Simulation summary

* Ga₃AlPAs₃ (space group Pmm2), uniaxial ε_[010] = +1.5%, ε⊥ = 0: DD-r²SCANH calculated minimum direct band gap 1.752 eV